Al₃Co₂Fe₂Si (P4/mmm), +2% [001] uniaxial strain
functional: PBEsol+DMFT
largest long-lived d-shell local moment in the paramagnetic state: 0.459 Bohr magnetons
instantaneous d-shell moment (maximum over sites): 1.673 Bohr magnetons
effective mass enhancement: 1.556

NiAs-type CrS (P6₃/mmc), at the lattice parameters of NbS
functional: PBEsol+DMFT
largest long-lived d-shell local moment in the paramagnetic state: 3.762 Bohr magnetons
instantaneous d-shell moment (maximum over sites): 3.929 Bohr magnetons